Simulation summary

Q: What does r2SCAN meta-GGA give for tetragonal Rh5ZnAl4 (space group P4/mmm, #123)?
A: The Rh 4d partial density of states at the Fermi level per eV per Rh atom is 0.21, the Zn 3d partial density of states at the Fermi level per eV per Zn atom is 0.010 and the Al 3p partial density of states at the Fermi level per eV per Al atom is 0.088.

Q: What does r2SCAN meta-GGA give for orthorhombic La3Fe8B6 (space group Fmmm, #69)?
A: The La 5d partial density of states at the Fermi level per eV per La atom is 0.37, the La 4f partial density of states at the Fermi level per eV per La atom is 0.045, the Fe 3d partial density of states at the Fermi level per eV per Fe atom is 0.37 and the B 2p partial density of states at the Fermi level per eV per B atom is 0.088.